First-principles data

compound & symmetry & theory & magnetic moment per atom [μ_B/atom] \\
\hline
HfV2Pd9 & P4/mmm & r²SCAN & 0.00 \\
NbNpBa$_2$O$_6$ & C2/m & r2SCAN+U & 0.00 \\
Ru2MnAl & P4/mmm & r²SCAN & 0.00 \\
NpNa$_4$O$_4$ & C2/m & r²SCAN & 0.00 \\
Al$_2$Cu$_4$MnMg & I4$_1$/amd & r²SCAN & 0.00 \\
Al$_6$Co$_5$Fe & Cmmm & r²SCAN & 0.01 \\
Ga$_2$Mo$_3$Ti$_3$ & Pmm2 & r²SCAN & 0.00 \\
Ga$_2$Y$_6$S & P2$_1$/c & r²SCAN & 0.33 \\
TaAm$_2$YO$_6$ & P2$_1$/c & r²SCAN & 0.00 \\
AlCe$_3$ & Pm-3m & r²SCAN & 0.96 \\
Sc$_2$Gd$_2$Ge$_2$O & I4/mmm & r²SCAN & 2.25 \\
NaMn3V4O12 & C2/m & r2SCAN+U & 0.90 \\
GdNO$_5$H$_2$ & P2$_1$ & r2SCAN+rVV10 & 0.00 \\
Ru$_2$Li$_6$O$_7$ & P-1 & r²SCAN & 0.27 \\
NpLiRbSe$_3$ & Cmcm & r2SCAN+rVV10 & 0.00 \\
Pt$_4$Pd$_3$V & C2/m & r²SCAN & 0.00 \\
CoTi$_6$P$_2$ & P-62m & r²SCAN & 0.00 \\
OsBaF$_6$ & R-3 & r²SCAN & 0.25 \\
YCr6S8 & R-3 & r²SCAN & 0.00 \\
VNbSb$_4$ & Cm & r²SCAN & 0.00 \\
Ir$_3$Ce$_2$Ge$_5$ & Ibam & r²SCAN & 0.00 \\
TlMn(BO3)2 & P-1 & r2SCAN+U & 0.00 \\
NpPdNa$_2$O$_6$ & R-3 & r²SCAN & 0.00 \\
Ta$_2$NiZn$_2$O$_8$ & C2/c & r2SCAN+U & 0.15 \\
La$_2$Si & C2/m & r²SCAN & 0.00 \\
W$_3$VNb$_4$ & Pmmm & r²SCAN & 0.00 \\
Rh$_9$CoMn$_2$ & P4/mmm & r²SCAN & 0.00 \\
TaMn4Ga & F-43m & r²SCAN & 0.00 \\
MoV$_2$SiO$_6$ & P1 & r2SCAN+U & 0.20 \\
RuPd$_2$O$_6$ & P4$_2$/mnm & r²SCAN & 0.22 \\
B19 PtTi & - & r²SCAN & 0.00 \\
Mg$_3$Sc$_9$O$_2$ & P-3m1 & r²SCAN & 0.04 \\